formula & symmetry & system & functional & result \\
\hline
LaNiGeN & P4/nmm & neutral La vacancy defect (Vac$_{\mathrm{La}}$), supercell of 32 atoms & HSEsol & electronic DOS in a window of about ±0.4 eV centered on the Fermi energy 0.294 states/eV per atom \\
GeAs2Te4 & R-3m & Fe substituting for Ge, 1 in 4 & HSE06 & computed max. energy gap near E$_{F}$ 0.671 eV; computed energy of the lowest unoccupied state relative to the highest occupied state 0.671 eV; total spin magnetic moment of the cell 4 μB; maximum local spin moment 3.454 μB \\
ScRuIn & - & (10-10) film, about 11 Å thick (on the ordered crystal's own axes), with Cd for the outermost In & v2-sregTM & electronic DOS in a window of about ±0.2 eV centered on the Fermi energy 0.730 states/eV per atom \\
scheelite SrWO4 & I41/a & (101) surface, 4.9 Å film & HSE06 & conduction band minimum below the vacuum level 1.57 eV \\